Computed values

[r²SCAN] interstitial C at the coincidence interface of Si-terminated NiSi2(111) with O-terminated α-quartz SiO2(0001), most stable interstitial site, one solute atom per 0.88 nm², matched at 7:4 surface cells, rotated by 19.1°, SiO2 strained by 2.4% and 2.4% (remark: not checked against measurements; an idealized interface, with no sites tried inside the SiO2; the partner has distorted): solute segregation energy from a bulk interstitial position in NiSi2 (negative for binding) = -2.25 eV